DFT results

r²SCAN+rVV10 predicts that a surface Ga atom (bonded to 4 N; 2.7 Å below the surface's top heavy atom; one of 6 alike) of GaN(10-10) with one NH2 adsorbed at each top-layer Ga site and one H at each top-layer N site has a shortest Ga–N bond length of 1.93 angstrom and a maximum Ga–N bond length of 1.94 angstrom.
r²SCAN+rVV10 predicts that a Ga atom (in C6H19GaN3; bonded to 3 N, and to O of the surface) of reacted Ga(NMe2)3 (turned into C6H19GaN3 (with H from the slab, on O)) on α-cristobalite SiO2 (101) with silanol number α_OH = 4.9 nm⁻² (single silanols) (0.61 nm⁻² coverage) (remark: other products may be lower) has a shortest Ga–N bond length of 1.83 angstrom, a maximum Ga–N bond length of 2.07 angstrom, an adsorbate–substrate bond distance d(Ga–O) of 1.84 angstrom and a height along the surface normal, measured from the adsorbate-free slab's topmost heavy atom of 1.4 angstrom.